Q: What does DFT (LDA) give for Mn5SSe3Te [R3m] (on the lattice of Zn5SSe3Te)?
A: The density of states within about 0.2 eV of the Fermi energy is 0.617 states/eV per atom, the spin polarization around the Fermi energy is -43.65 % and the maximum atom-resolved spin moment is 4.639 Bohr magnetons.

Q: What does r2SCAN+D3(BJ)-ATM give for Ba<sub>4</sub>Cu [Pm-3m]?
A: The density of states within about 0.2 eV of the Fermi energy is 0.983 states/eV per atom.

Q: What does DFT (r2SCAN) give for Li<sub>5</sub>NI<sub>2</sub> [Immm]?
A: The average volume per atom is 20 Å^3/atom.

Task: estimate the hybrid DFT (HSE06) result for NaZnSH [R-3m] (at the lattice parameters of NaZnSeH).
Answer: calculated band-gap energy 3.3 eV

Task: estimate the AM05 result for CdSe [R3m] (-2% [1-100] uniaxial strain).
Answer: calculated direct band gap 0.511 eV
Measurements on unstrained CdSe (P63mc) find a band gap of 1.7 eV (300 K).

Q: What does DFT (LDA) give for Zr<sub>5</sub>Ru<sub>3</sub> [P4/mmm]?
A: The calculated band-gap energy is 0.0 eV.

Task: estimate the hybrid DFT (HSE06) result for TaNbRu<sub>4</sub>Pt<sub>2</sub> [I4/mmm].
Answer: density of states within about 0.2 eV of the Fermi energy 0.488 states/eV per atom, G<sub>VRH</sub> 191.2 GPa, Hill Young's modulus E<sub>H</sub> 476.0 GPa, C<sub>11</sub> 578.1 GPa, C<sub>12</sub> 126.8 GPa and C<sub>13</sub> 232.4 GPa

Q: What does rVV10 give for Pt<sub>3</sub>TeSe<sub>5</sub> [R3] (remark: without LO-TO splitting)?
A: The highest-frequency Γ mode without LO–TO splitting is 197 1/cm.